DFT results

- GaAl₃N₄ (gallium aluminum nitride) (space group Pmn2₁, #31): r²SCAN enthalpy of formation -1.4 eV/atom
- Ho₄GaGe₃ (holmium gallium germanide) (space group Pmm2, #25): r²SCAN enthalpy of formation -0.9 eV/atom
- fresnoite-type Rb₂V₃O₈: r2SCAN+U enthalpy of formation -2.5 eV/atom
- t-HfO₂: HSE enthalpy of formation -3.6 eV/atom [observed: HfO2 (monoclinic, P21/c): formation enthalpy = -1144.7 kJ/mol (298 K)]
- CsLaZnTe₃ (cesium lanthanum zinc telluride) (space group Cmcm, #63): HSE enthalpy of formation -1.4 eV/atom
- CdZnTeSe (space group R3m): HSE06+D3 enthalpy of formation -0.6 eV/atom
- Zr₂NbSi₂ (zirconium niobium silicide) (space group P4/mbm, #127): r²SCAN enthalpy of formation -0.9 eV/atom
- Sc-Zn-Al compound ScZnAl (space group Immm, #71): r²SCAN enthalpy of formation -0.5 eV/atom
- wurtzite AlN (space group P6₃mc, #186): r2SCANh enthalpy of formation -1.7 eV/atom [observed: formation enthalpy = -318 kJ/mol (298.15 K)]
- AgCuAl₂Te₄ (silver copper aluminum telluride) (space group I4̄, #82): HSE enthalpy of formation -0.5 eV/atom
- Ni-Ga-Sn compound Ni₁₄GaSn (space group P4/mmm, #123): r²SCAN enthalpy of formation -0.1 eV/atom
- La₃B₂N₄ (space group Immm, #71): optB86b-vdW enthalpy of formation -1.5 eV/atom